How well do first-principles methods describe Rb2RhF6 (P-3m1)?

Lattice constant c: calculated: r2SCAN 4.78 Å | lab: 4.8 Å (trigonal); 4.81 Å (trigonal, X-ray diffraction)
Lattice constant a: calculated: r2SCAN 5.914 Å | lab: 5.9 Å (trigonal); 5.91 Å (trigonal, X-ray diffraction)